DFT results

At the DD-RSH-CAM level, oxygen incorporated on the nitrogen sublattice (O_N) in c-BN (remark: further charges may be stable) shows an E_ZPL (hole capture, initial charge 0) of 5.97 eV, a reorganisation energy λ for hole capture by a centre of charge 0 of 0.97 eV, a mean phonon energy ħω for hole capture at q = 0 of 92 meV, a S (Huang–Rhys, lower bound) for h⁺ capture at q = 0 of 10.5, a classical hole capture barrier (q = 0) of 6.48 eV and a vertical emission energy for radiative hole capture by the 0 state of 5.00 eV.
According to hybrid DFT (HSE06), the scandium–strontium complex (Sc_Hf–Sr_Hf) in HfO₂ in Pca2₁, #29 (remark: the host may rearrange around Sc_Hf–Sr_Hf(+1); the host may rearrange around Sr_Hf(+1)) has a pair binding energy for (Sc_Hf-Sr_Hf)[1+] formed from Sc_Hf[0] + Sr_Hf[1+] (energy cost of separating the pair) of 0.71 eV.